* CrCdO<sub>6</sub>I (P-31c), NM calculation: r2SCAN meta-GGA (remark: doubtful) total energy with respect to the ferromagnetically initialized calculation 2022 meV per Cr atom
* Cr2AlInSe6 (Cm), no spin: TM (remark: doubtful: it includes the strain energy of another functional's geometry) total energy with respect to the ferromagnetically initialized calculation 1333 meV per Cr atom
* Zr<sub>2</sub>Cr<sub>2</sub>CN<sub>3</sub> (Imm2), collinear AFM, moments changing sign from one (001) plane to the next: TM (remark: doubtful: it includes the strain energy of another functional's geometry) total energy with respect to the ferromagnetically initialized calculation -3.03 meV per Cr atom
* Cs2LiCrH6 (P-3m1), no spin: r2SCAN meta-GGA total energy with respect to the ferromagnetically initialized calculation 2887 meV per Cr atom
* CrPt3 (I4/mmm), no spin: r2SCAN meta-GGA (remark: doubtful: it includes the strain energy of another functional's geometry) total energy with respect to the ferromagnetically initialized calculation 1101 meV per Cr atom
* CrIBr<sub>2</sub> (C2), NM calculation: HSE06 hybrid DFT (remark: doubtful: it includes the strain energy of another functional's geometry) total energy with respect to the ferromagnetically initialized calculation 3331 meV per Cr atom
* Cr<sub>2</sub>Ga<sub>2</sub>SeS<sub>5</sub> (Cm), collinear AFM, moments changing sign from one (001) plane to the next: HSEsol (remark: doubtful: it includes the strain energy of another functional's geometry) total energy with respect to the ferromagnetically initialized calculation 8.31 meV per Cr atom
* RbLi₂CrO₄ (I-42m), ↑↓↑↓ spin stacking of (101) planes: vdW-DF-cx (remark: doubtful: it includes the strain energy of another functional's geometry) total energy with respect to the ferromagnetically initialized calculation 2.05 meV per Cr atom
* CrZn<sub>3</sub> (I4/mmm), collinear AFM, moments changing sign from one (110) plane to the next: HSE06 hybrid DFT (remark: doubtful: it includes the strain energy of another functional's geometry) total energy with respect to the ferromagnetically initialized calculation 22.54 meV per Cr atom
* Rb2CrCl2Br2 (I4/mmm), no spin: DFT (PBEsol) (remark: doubtful) total energy with respect to the ferromagnetically initialized calculation 1955 meV per Cr atom
* NbW4CrN6 (P-6m2), spins alternating (10-10) planes: r2SCAN meta-GGA (remark: doubtful: the cells may be in different spin or electronic states, so their differences needn't come from the stated change) total energy with respect to the ferromagnetically initialized calculation -799.1 meV per Cr atom
* zircon-type LuCrO<sub>4</sub>, NM calculation: optPBE-vdW (remark: doubtful: it includes the strain energy of another functional's geometry) total energy with respect to the ferromagnetically initialized calculation 176.9 meV per Cr atom
* Hf<sub>3</sub>Cr<sub>2</sub>In<sub>3</sub> (Immm), collinear AFM, moments changing sign from one (110) plane to the next: HSE06 hybrid DFT (remark: doubtful: it includes the strain energy of another functional's geometry) total energy with respect to the ferromagnetically initialized calculation -97.44 meV per Cr atom
* CrPtF<sub>6</sub> (P-1), NM calculation: r2SCAN meta-GGA (remark: doubtful: it includes the strain energy of another functional's geometry) total energy with respect to the ferromagnetically initialized calculation 2268 meV per Cr atom
* Cr<sub>2</sub>Te<sub>2</sub>BrI (Pmm2), collinear AFM, moments changing sign from one (010) plane to the next: DFT-LDA (remark: doubtful: it includes the strain energy of another functional's geometry) total energy with respect to the ferromagnetically initialized calculation 79.72 meV per Cr atom
* CrIn<sub>2</sub>Se<sub>2</sub>S<sub>2</sub> (Imma), collinear AFM, moments changing sign from one (110) plane to the next: HSE06 hybrid DFT (remark: doubtful: it includes the strain energy of another functional's geometry) total energy with respect to the ferromagnetically initialized calculation 18.38 meV per Cr atom
* RaCrS<sub>2</sub> (P4/nmm), collinear AFM, moments changing sign from one (110) plane to the next: HSE03 (remark: doubtful: it includes the strain energy of another functional's geometry) total energy with respect to the ferromagnetically initialized calculation 23.11 meV per Cr atom
* Cr2Pd3Pt3 (Fmmm), spins alternating (001) planes: r2SCAN meta-GGA (remark: doubtful: it includes the strain energy of another functional's geometry) total energy with respect to the ferromagnetically initialized calculation 50.85 meV per Cr atom
* CsK<sub>2</sub>Cr<sub>3</sub>Te<sub>6</sub> (C2/m), collinear AFM, moments changing sign from one (001) plane to the next: optPBE-vdW (remark: doubtful: it includes the strain energy of another functional's geometry) total energy with respect to the ferromagnetically initialized calculation -0.26 meV per Cr atom
* layered LiCrO<sub>2</sub>, NM calculation: r2SCAN meta-GGA (remark: doubtful: it includes the strain energy of another functional's geometry) total energy with respect to the ferromagnetically initialized calculation 1793 meV per Cr atom
* CrZr<sub>2</sub>NbN<sub>4</sub> (I-4m2), collinear AFM, moments changing sign from one (110) plane to the next: OFR2 (remark: doubtful: it includes the strain energy of another functional's geometry) total energy with respect to the ferromagnetically initialized calculation 186.3 meV per Cr atom
* CrPd8 (I4/mmm), spins alternating (001) planes: HSE06 hybrid DFT (remark: doubtful: it includes the strain energy of another functional's geometry) total energy with respect to the ferromagnetically initialized calculation 5.21 meV per Cr atom
* La<sub>3</sub>Cr<sub>2</sub>N<sub>6</sub> (I4/mmm), NM calculation: r²SCAN+rVV10 (remark: doubtful: it includes the strain energy of another functional's geometry) total energy with respect to the ferromagnetically initialized calculation 215.6 meV per Cr atom
* CrHfF<sub>6</sub> (I4/mmm), NM calculation: PBEsol+U (remark: doubtful: it includes the strain energy of another functional's geometry) total energy with respect to the ferromagnetically initialized calculation 4413 meV per Cr atom